{"compound": "reaction Mo(EtCp)* + O* → Mo* + cyclo[C(CH2CH3)(O)CHCHCHCH]* on Mo(110)", "method": "rev-vdW-DF2", "remark": "a lower path, on which other bonds change too, may exist", "molybdenum-carbon distance in the activated complex (bond being broken) [angstrom]": 3.10, "forming C-O bond distance at the TS [angstrom]": 1.80, "rigid-slab imaginary frequency at the first-order saddle point, given as a positive number [cm^-1]": 413, "q_ads(TS), net Bader charge [e]": -1.81, "ZPVE correction to the forward barrier height [eV]": 0.02}